According to PBEsol, 2H-CuInO2 (space group P63/mmc, hexagonal) (+0.8% biaxial strain in the (11-20) plane) (remark: doubtful: the gap is so narrow that the bands may be inverted) has a hole mass (harmonic mean over directions) of 2.683 m_e. At the PBEsol level, monoclinic MnFePd3Co3 (space group P2/m, monoclinic) (+4.5% biaxial strain in the (010) plane) shows a longest distance from Fe to its first shell of neighbours of 2.743 Å and a strain normal to the (010) plane of -6.029 %. According to WC, tetragonal Cd2ZnS2Se (space group I-4m2, tetragonal) (+1% biaxial strain in the (001) plane, other dimensions held) has a computed smallest direct gap of 0.876 eV. According to PBE, tetragonal RuIn3 (space group P42/mnm, tetragonal) has a computed smallest direct gap of 0.599 eV.